Calculated properties

wurtzite gallium nitride in No. 186, Cu on the Ga site (Cu_Ga) by r2SCAN with HSE06 band edges => number of unpaired electrons per defect of charge +1 3, number of unpaired electrons per defect of charge 0 2, number of unpaired electrons per defect of charge -1 1, number of unpaired electrons per defect of charge -2 0.00